Simulation summary

crystal; symmetry; method; cell parameter a [Å]; measured
Heusler ScCu₂In; Fm3̄m; RPBE; 6.5006; a = 6.362 Å (MnCu2Al type)